First-principles data

crystal; symmetry; system; method; result
AlGa2N3; Cc, #9; neutral gallium monovacancy (V_Ga) (site 1 of 2), relative to the pure elements, supercell of 36 atoms; r²SCAN+D4; formation energy E_f 7.72 eV
In3Ti2; P4/m, #83; zirconium atom occupying a titanium lattice site (Zr_Ti), 1 out of 12; DFT-r2SCAN; "a-axis length 6.783 Å; c-axis length 4.335 Å; average of the 12 shortest interatomic distances from the doping site 3.089 Å; lattice volume change on a per-atom basis 1.046 %"